Task: estimate the r²SCAN+rVV10 result for Mo(CO)6 adsorbed on a full inhibitor layer of benzaldehyde (bound by benzaldehyde → C7H5O* + ½ H2; 2.0 per nm²), less one molecule per cell, on bare tungsten(110) (1.48 nm² cell) (remark: the adsorbed molecule has taken so much charge that it has all but reacted).
Answer: shortest distance from the molecule's C to the surface's W 2.07 Å, height of the precursor's Mo above the undisturbed layer's top heavy atom 0.1 Å and net Bader charge of the adsorbed molecule -3.25 e